Simulation summary

β-Si3N4(0001) (NH2: 6.0 nm⁻², NH: 6.0 nm⁻²), etch step (*N)2SiF2 + CHF3(g) → (*N)SiF3 + *N(CHF2) (CHF3 breaking the Si-N back bond; once the site has reacted with 1 HF; the site also has a dative bond to *NH2), computational cell spanning 1.50 nm² in the surface plane | HSE06-D3(BJ)//r²SCAN+rVV10 (remark: r2SCAN+rVV10 missed its lab check on barriers) | activation barrier (from the adsorbed state): 3.52 eV | transition-state energy (relative to the separated reactants): 3.10 eV | reverse barrier: 2.75 eV
amorphous In-Ga-O with In:Ga = 2:1, O atom (bonded to 3 In and 1 Ga; to 2 In and 1 Ga without the defect; 2.55 Å from the defect) at interstitial H (charge -1; as H on metal; nearest metals In at 1.7 Å, Ga at 2.6 Å, In at 2.8 Å, In at 3.0 Å and In at 3.4 Å) | DFT-r2SCAN (remark: not checked against measurements; a learned potential made the glass; usually not the lowest form at this charge; includes a lasting rearrangement of the glass; without the cell's charged background, about 0.2 eV higher per unit of positive charge; with the core hole its sign may differ) | initial-state O 1s binding-energy shift (relative to its element's mean in the defect-free film): -0.65 eV | initial-state O 1s binding-energy shift (relative to the same atom without the defect): -0.16 eV
hydroxylated wurtzite ZnO(10-10), with 3.0 terminal OH, 3.0 bridging OH and 3.0 H2O per nm², C atom (in C5H7O2; bonded to H and 2 C) of reacted acetylacetone (enol) (split into C5H7O2 (on Zn) and H (on O)), coverage 0.75 per nm² | r²SCAN ΔSCF on r²SCAN+rVV10 geometries (remark: not checked against measurements; other products may be lower) | core-level C 1s binding-energy shift (relative to C bonded to H and 2 C in gaseous Hacac): -1.23 eV | initial-state part of the C 1s shift (relative to C bonded to H and 2 C in gaseous Hacac): 0.02 eV | final-state (screening) part of the C 1s shift (relative to C bonded to H and 2 C in gaseous Hacac): -1.25 eV
InMe3 adsorbed on Ge(100)-(2×1), with one SH and one H on each dimer, and every SH on the same side of the row, coverage 0.78 per nm², reacted: split into InC2H7S (with SH from the surface, on S) and CH3 (on Ge), 1 In-C bond opened | r²SCAN+rVV10 (remark: not checked against measurements; other products may be lower) | reactive adsorption energy from the gas (negative if exothermic): -1.31 eV
orthorhombic (Pca2_1) ZrO2(001) ferroelectric capacitor with Mo(110) electrodes at zero bias, 8 cation planes thick, bcc Mo strained to fit the film, abrupt single-domain model, polarization counted from cubic fluorite, with 1/2 F added for each outermost cation at its top interface, polarized away from the top interface | TASK on r²SCAN+rVV10 geometries (remark: not checked against measurements) | shift of the top interface's electron barrier from the stoichiometric interface's: 0.04 eV
monoclinic ZrO2 (P21/c), Ga on Zr's site next to Nb on Zr's site, charge +1, spin 1/2, about C1 symmetry, nucleus: O with 3 Zr at 2.04 to 2.20 Å, 2.73 Å from the atom with the most spin | DD-PBE0 on HSE06 geometries (remark: a lower, rearranged state exists; the sign means little, as η is near 1) | quadrupole coupling eQVzz/h of ¹⁷O: 1.24 MHz
MgO, N_{O}-H_{i}, charge state +1, total spin 1/2, point group approx. Cs | r²SCAN on HSE06 geometries | net spin on all the H atoms: 0.04 electrons | net spin on all the Mg atoms: 0.01 electrons | net spin on all the N atoms: 0.62 electrons | net spin on all the O atoms: 0.33 electrons
ferroelectric o-phase (Pca21) Hf0.5Zr0.5O2 (001) layer between two grounded Ti-terminated TiN (111) contacts, t = 8 cation planes, cation-ordered alloy, rock-salt TiN strained to lattice-match the film, sharp single-domain model, P measured from the cubic fluorite phase, Ta substituted for the electrode metal in its first plane at the top interface, P directed away from the top interface | PBEsol on r²SCAN+rVV10 geometries (remark: not checked against measurements; the film became distorted at an interface; the reference film became distorted at an interface) | shift of the top interface's electron barrier from the unmodified interface's: 0.04 eV
alpha-Al2O3 (#167), point defect Co_{i}, charge +1, spin 1, about S6 symmetry, nucleus: Al with 6 O at 1.84 to 2.01 Å and 1 Co at 2.18 Å, 2.18 Å from the atom with the most spin, mean of 2 alike | r²SCAN on HSE06 geometries (remark: the isotropic part lacks core polarization) | isotropic ²⁷Al hyperfine coupling a: -17.1 MHz | axial ²⁷Al hyperfine coupling b (A∥ = a + 2b): 0.96 MHz
hydroxylated α-cristobalite SiO2(101) (single silanols, 4.9 OH/nm²), band of the Si-O stretch of OH bonded to Si (mixed with the bend of OH bonded to Si; motion of the slab's own bonds; one mode per cell) at the reacting site before the step Hf-O-H* + Ti(OMe)4 → Hf-O-Ti(OMe)3* + MeOH (earlier: HfCl4 binds at O-H and loses Cl as HCl, then H2O replaces the grafted group's Cl with OH, releasing HCl (three times)), cell covering 1.6 square nanometres | r²SCAN+rVV10 (remark: such values missed their lab check in r2SCAN+rVV10) | harmonic wavenumber: 934 cm-1
amorphous SiC:H with a hydrogen content of 42 at.% (simulation cell Si40C44H60), reaction Si-CH3 + H2S → Si-SH + CH4 of one molecule with one Si-CH3 bond, one representative site: d(Si–C) = 1.89 Å, attacked Si neighbors 4 C, leaving C neighbors 3 H + 1 Si, ∠Si–C–X = 111°, 111°, 112° from this bond | PBE0-D3(BJ) on r²SCAN+rVV10 geometries (remark: the same calculation in r2SCAN+rVV10 missed its lab check on reaction energies; the glass is a bond-switching model) | reaction energy (from the free gas and the empty glass, with the by-product removed to the gas, negative if favourable): -0.95 eV
TiI4 + CH3CH2OH → Ti(CH3CH2O)I3 + HI (gas-phase protonolysis) | ωB97M-V//ωB97X-D3(BJ) | Eckart tunneling factor at the highest transition state (100 °C): 1.7 | Eckart tunneling factor at the highest transition state (200 °C): 1.4 | Eckart tunneling factor at the highest transition state (300 °C): 1.3 | Eckart tunneling factor at the highest transition state (400 °C): 1.2
SiH4 adsorbed on Si-terminated Mo3Si(110) precovered with 8.9 Cl per nm², 1.35 nm² cell | r²SCAN+rVV10//rev-vdW-DF2 (remark: the same calculation in rev-vdW-DF2 missed its lab check on clean surfaces) | adsorption energy (negative if bound): -0.25 eV
surface reaction RuCl2(CO)3(ad) → RuCl2(CO)2(ad) + CO(ad) on Al-terminated RuAl(100) after deposition of 14.9 Al atoms/nm², 1.07 nm² of surface per periodic cell | optB88-vdW//rev-vdW-DF2 (remark: the same calculation in rev-vdW-DF2 missed its lab check on clean surfaces' barriers; it may split as it lands; the layer is metastable; only an estimate, as no saddle converged; further bonds break past the saddle) | activation barrier from the adsorbed reactant: 0.77 eV
interstitially incorporated Ir in amorphous TiSi2O6, charge q = -1, EF − E_VBM = Eg/2, mean of the per-cell minimum-energy sites | HSE06 on r²SCAN geometries (remark: not checked against measurements; a learned potential made the glass; the glass settled further in some cells) | solution energy (against a free Ir atom): -1.59 eV
elementary step CO2* → CO* + O* on O-covered Rh(211) with 7.5 preadsorbed O atoms per nm², 1.07 nm² of surface per periodic cell | optB88-vdW//rev-vdW-DF2 (remark: the same calculation in rev-vdW-DF2 missed its lab check on clean surfaces' barriers; the barrier may be too high, as the path starts above the reactants' lowest state; the layer rearranges into a higher form than its reference, and a lower one may exist) | activation barrier from the adsorbed reactant: 1.22 eV | reverse activation barrier from the separately adsorbed products: 0.67 eV | energy of the transition state relative to the gas-phase reactant: 0.90 eV